Calculated properties

Se-substituted InP (F-43m, 3.12% Se occupancy on the P site, 6.1×10²⁰ cm⁻³), neutral dopants in a periodic supercell, lattice constants fixed at the undoped r2SCAN+rVV10 values, without SOC by TASK on r2SCAN geometries (remark: not checked against measurements) => VBM shift upon doping, with host-core alignment -0.061 eV, remaining spectral weight at the top of the valence band 99 %, Se character of the VBM 1.5 %, CBM energy of the doped crystal relative to the pristine CBM, after alignment at the host cores -0.100 eV, remaining spectral weight at the bottom of the conduction band 97 %, fraction of the conduction band edge state on selenium 2.0 %
InGaZnO₄ (amorphous, low density, 4.75 g/cm³), O atom (bonded to 4 Zn; 3.82 Å from the defect) at interstitial H (charge -1; as a hydroxyl; nearest metals Zn at 2.4 Å, In at 2.5 Å, Zn at 2.5 Å, Zn at 2.9 Å and Ga at 3.1 Å) by r2SCAN (remark: not checked against measurements; a learned potential made the glass; metals trap two of the electrons, and in HSE06 such forms are almost never as stable as charge +1; without the cell's charged background, about 0.2 eV higher per unit of positive charge; with the core hole its sign may differ) => ΔEB(O 1s, initial state) with respect to the pristine-film O average -0.23 eV, O 1s binding energy shift in the initial-state approximation, relative to the same atom without the defect 0.16 eV
clean cobalt (0001) surface, reaction Ru(dmbd)(CO)3 → C9H9O3Ru* + H* (by C-H scission; Ru(dmbd)(CO)3 = tricarbonyl(2,3-dimethylbutadiene)ruthenium), simulation cell cross-section 0.84 nm² by RPBE//r2SCAN+rVV10 (remark: not checked against measurements) => adsorbed-product state energy with respect to the isolated reactants 0.22 eV
*RuO₂ → *RuO + *O on Ru(0001) predosed with nitrogen to 5.9 atoms nm⁻², cell cross-section 1.02 nm^2 by harmonic transition-state theory on r2SCAN+rVV10//rev-vdW-DF2 (remark: the same calculation in rev-vdW-DF2 missed its lab check on clean surfaces' barriers; any barrier to entering the layer is left out) => log10(reaction probability per collision from the gas) at 300 °C, site blocking by the layer ignored 0.0